pristine InP (110) facet, S atom (bonded to 2 H, and to In of the surface) of intact adsorbed H2S, coverage 0.68 per nm² by r²SCAN+rVV10 → S-H bond distance 1.37 Å, length of the S-In bond to the substrate 2.74 Å, height h above the top non-H atom of the adsorbate-free slab 1.6 Å